DFT results

- TaW2Mo3C6 [P3m1, trigonal], +0.75% biaxial strain in the (0001) plane: PBE average DOS within approximately ±0.4 eV of the Fermi level 0.296 states/eV per atom, E(ε) − E(0) 2.872 meV/atom, direction-averaged in-plane stress σip (positive for tension) 5.612 GPa
- Ru5Rh [Pmm2, orthorhombic], +4.5% uniaxial strain along [100], other dimensions held: PBE average DOS within approximately ±0.4 eV of the Fermi level 0.993 states/eV per atom, E(ε) − E(0) 41.74 meV/atom, longitudinal stress in uniaxial tension (+) or compression (−) 19.88 GPa
- Co [Fm-3m], spins ferromagnetic: PBEsol (remark: doubtful) average DOS within approximately ±0.4 eV of the Fermi level 1.070 states/eV per atom
- Zr2SSe2Te [P3m1], -1% uniaxial strain along [1-100]: PBE+D3(BJ) average DOS within approximately ±0.4 eV of the Fermi level 0.474 states/eV per atom, E(ε) − E(0) 0.580 meV/atom, longitudinal stress in uniaxial tension (+) or compression (−) -0.627 GPa
- LuBa2Cu3O6 [P4/mmm], +0.8% uniaxial strain along [001]: r2SCAN (remark: doubtful) average DOS within approximately ±0.4 eV of the Fermi level 0.223 states/eV per atom
- NiPtCd2Al8 [P2/m, monoclinic], +1.5% biaxial strain in the (001) plane: r2SCAN average DOS within approximately ±0.4 eV of the Fermi level 0.296 states/eV per atom
- Hf3WSi2 [C2, monoclinic]: LAK average DOS within approximately ±0.4 eV of the Fermi level 0.500 states/eV per atom
- Nb4S6SeTe [P3m1]: PBE+D3(BJ) (remark: doubtful) average DOS within approximately ±0.4 eV of the Fermi level 0.731 states/eV per atom